When a complex of a germanium atom occupying a zirconium lattice site and a lanthanum atom occupying a zirconium lattice site in monoclinic zirconia (energetically preferred configuration in each charge state) is calculated with hybrid DFT (HSE06) (remark: not checked against measurements), the lowest principal value of the elastic dipole (positive if it expands the crystal) (charge -1, Fermi level at the valence band top) is 0.2 eV, the middle principal value of the elastic dipole (positive if it expands the crystal) (charge -1, Fermi level at the valence band top) is 9.4 eV and the highest principal value of the elastic dipole (positive if it expands the crystal) (charge -1, Fermi level at the valence band top) is 21.8 eV. We ran optB88-vdW//rev-vdW-DF2 on adsorbed SiH3SiH2 on Ni–Si-terminated NiSi(010) (lattice constants ordered b < a < c) (remark: the same calculation in rev-vdW-DF2 missed its lab check) and found that its formation energy (against SiH4(g) and H2(g)) is -1.37 eV. When gaseous Zn(OAc)2 (name: bis(acetato)zinc) is calculated with G0W0@ωB97X-D3(BJ)//ωB97X-D3(BJ) (remark: not checked against measurements), the binding energy of occupied level 8 (counted from the highest, with levels of like energy grouped) is 15.9 eV, the binding energy of occupied level 9 (counted from the highest, with levels of like energy grouped) is 16.4 eV, the binding energy of occupied level 10 (counted from the highest, with levels of like energy grouped) is 16.4 eV, the binding energy of occupied level 11 (counted from the highest, with levels of like energy grouped) is 17.3 eV, the binding energy of occupied level 12 (counted from the highest, with levels of like energy grouped) is 17.5 eV and the binding energy of occupied level 13 (counted from the highest, with levels of like energy grouped) is 17.9 eV. We ran hybrid DFT (HSE06) on K on Sc's site in ScAl7N8 (Cm) (an ordered alloy) and found that its distance from the K atom to its nearest neighbour, N (charge -1) is 2.26 Å, its displacement of the K atom from the lattice site (charge -1) is 0.26 Å, its distance from the K atom to its nearest neighbour, N (charge -2) is 2.33 Å and its displacement of the K atom from the lattice site (charge -2) is 0.22 Å. When Ti(N(CH3)2)2Cl2 adsorbed on Si-terminated C54-TiSi2(111) precovered with 13.9 H per nm² (simulation cell of 1.36 nm² in the surface plane) is calculated with RPBE//rev-vdW-DF2 (remark: the same calculation in rev-vdW-DF2 missed its lab check on clean surfaces; the surface itself rearranges; may include a further rebuilding of the surface), the adsorption energy (negative if bound) is 0.43 eV. We ran DFT-PBEsol on the band of the Ir-O stretch of O bonded to Ir and Mo (2 modes per cell) at the reacting site after the step MoO2Cl2 → MoO2Cl* + Cl* on bare Ir(111) (1.0 nm² cell) (remark: the product may have lower forms) and found that its mean length of the stretching bonds is 2.098 Å. We ran rev-vdW-DF2 on the reaction Si3H8* → SiH3SiHSiH3* + H* on Si-terminated PtSi(011) (axes b < a < c) precovered with 5.1 F per nm² (simulation cell of 1.58 nm² in the surface plane) (remark: not checked against measurements; it may split as it lands) and found that its reaction energy (each species adsorbed separately) is 0.01 eV. When a surface W atom (bonded to H and 10 W; level with the adsorbate-free surface's top heavy atom; one of 3 alike) beside reacted SiH2(NEt2)2 (split into C8H21N2Si (on W) and H (on W)) on adsorbate-free W(110) (adsorbed at an areal density of 0.67/nm²) is calculated with r2SCAN ΔSCF on r2SCAN+rVV10 geometries (remark: its lab check passed, but had no case like this; other products may be lower), the core-level W 4f7/2 binding energy (from the Fermi level, calibrated to one measured line) is 31.22 eV, the core-level W 4f7/2 binding-energy shift (relative to the substrate's own line) is -0.17 eV, the initial-state part of the W 4f7/2 shift (relative to the substrate's own line) is 0.02 eV and the final-state (screening) part of the W 4f7/2 shift (relative to the substrate's own line) is -0.19 eV.